First-principles data

According to DD-PBE0 on HSE06 geometries, a nitrogen–gallium divacancy in wurtzite gallium mononitride (space group P6₃mc) (charge +2, spin 1, about Cs symmetry, nucleus: Ga with 4 N at 1.93 to 1.94 Å, 1.93 Å from the atom with the most spin, mean of 2 alike) (remark: the isotropic part lacks core polarization) has an isotropic ⁶⁹Ga hyperfine coupling a of -46.9 MHz and an axial ⁶⁹Ga hyperfine coupling b (A∥ = a + 2b) of 2.18 MHz.